First-principles data

At the r2SCAN ΔSCF on r2SCAN+rVV10 geometries level, a Si atom (in C6H18SbSi2Zn; bonded to 3 C and Sb; one of 2 alike) of the adsorbed product of the step O-ZnCl* + Sb(SiMe3)3 → O-Zn(Sb(SiMe3)2)* + SiMe3Cl (earlier: ZnCl2 binds at O-H and loses Cl as HCl) on α-cristobalite SiO$_{2}$(101) surface with 4.9 single silanol groups per nm² (adsorbed at a surface density of 0.61 × 10¹⁴ per cm²) (remark: not checked against measurements; the product may have lower forms) shows an initial-state part of the Si 2p3/2 shift (relative to Si bonded to 3 C and Sb in gaseous Sb(SiMe3)3) of 0.58 eV.